Simulation summary

Crystal & Space group & Case & Theory & Remark & Result \\
\hline
baddeleyite (zirconium dioxide) & - & Ge atom occupying a Zr lattice site neighboring an Y atom occupying a Zr lattice site, charge-state-specific ground-state geometry & HSE06 & not checked against measurements & formation energy relative to the unstrained crystal at -1.5% hydrostatic volume strain, charge -1, Fermi energy at the valence band edge 54 meV; formation energy relative to the unstrained crystal at +1.5% hydrostatic volume strain, charge -1, Fermi energy at the valence band edge -43 meV; E$_{form}$(ε$_{biax}$ = -2%) − E$_{form}$(ε$_{biax}$ = 0), (001) plane, q = -1, E$_{F}$ = E$_{V}$ -90 meV; E$_{form}$(ε$_{biax}$ = +2%) − E$_{form}$(ε$_{biax}$ = 0), (001) plane, q = -1, E$_{F}$ = E$_{V}$ 28 meV; strain-induced shift in formation energy for charge state q = -1 with E$_{F}$ at the valence band maximum, uniaxial stress along [100], ε = -1% 45 meV; strain-induced shift in formation energy for charge state q = -1 with E$_{F}$ at the valence band maximum, uniaxial stress along [100], ε = +1% -42 meV \\
S substituting for Cu at the Σ5 (310)[001] symmetric tilt grain boundary in θ-CuAl2 & - & with 2.2 solute atoms per square nanometre & LAK + Landauer transport & the same calculation in r2SCAN missed its lab check on pure metals' clean boundaries; may include another fault beside the boundary; the solute changed the boundary's structure; may not be converged & Δγ$_{GB}$ (specific resistance change from the clean GB) 0.333 fΩ m²; RA 0.857 fΩ m²; average reflection probability R 43.7 %; Landauer G/A 0.5105 ×10¹⁵ S/m² \\
decomposition of chemisorbed or physisorbed CH$_{2}$CHNCCH$_{2}$ to surface-bound CH$_{2}$CNCCH$_{2}$ and H on Co/Si-terminated CoSi$_{2}$(110) & - & - & harmonic transition-state theory on r²SCAN+rVV10//rev-vdW-DF2 & the same calculation in rev-vdW-DF2 missed its lab check on barriers & log10 k$_{b}$ (s⁻¹ per site, unit coverages) at 300 °C 6.9; log10 of the probability of reaction per surface impingement from the gas at 300 °C 0.0 \\
clean wurtzite ZnO(10$\bar{1}$0) slab & - & ordered monolayer of the carboxylic acid C19H38O2 (R-COOH → RCOO* + H*, R = octadecyl, H* on a surface anion), 3.98 × 10¹⁴ molecules/cm², 2 per cell & rev-vdW-DF2 & - & number of gauche defects in the tails 0 per cell; number of adsorbate–surface bonds averaged over the molecules 1.5 per molecule; avg. bond length, adsorbate O to substrate Zn 1.97 Å \\
freestanding ($\bar{1}$11)-oriented monoclinic Hf$_{0.5}$Zr$_{0.5}$O$_{2}$ (P21/c) thin film with a thickness of 6 cation layers & - & Hf and Zr alternating by plane, bare surfaces, substitutional Be on Hf (1) and O vacancies (1) per 44 Å² cell, dopants in the middle of the film & PBEsol on r²SCAN+rVV10 geometries & not checked against measurements & E$_{sol}$ per Be (wurtzite BeO → monoclinic HfO$_{2}$) 2.975 eV per Be; abs. change in face-to-face E$_{vac}$ offset (doped vs. undoped) 0.32 eV \\
interstitial H in amorphous In2O3 (in cells of 150 atoms) & - & model 5 (150 atoms/cell) & HSE06 & a learned potential made the glass; not checked against measurements; the RPA puts such levels lower in energy & +1/-1 charge-state transition level measured downward from the CBM (each charge at its preferred site, non-hydride configurations excluded at -1) -1.56 eV; trap depth below E$_{C}$ of the (+1/-1) level, with the energetically preferred site taken for each charge -1.38 eV \\
α-aluminum oxide & R$\bar{3}$c, no. 167 & C atom occupying an Al lattice site neighboring a Ga atom occupying an Al lattice site, charge +2, spin 1/2, about C1 symmetry, nucleus: O with 3 Al at 1.86 to 2.02 Å, with the most spin & HSE06 & - & net p-electron spin within the atom's projector augmented-wave sphere 0.622 electrons \\
hexagonal gallium(III) nitride & - & Li atom occupying a Ga lattice site neighboring a P atom occupying a N lattice site, charge +1, spin 1/2, about C1 symmetry, nucleus: Ga with 4 N at 1.93 to 1.99 Å, 3.01 Å from the atom with the most spin & PBEsol on HSE06 geometries & this charge is never the stable one & C$_{Q}$(⁶⁹Ga) 15.5 MHz; Voronoi atomic spin population ρ 0.004 electrons \\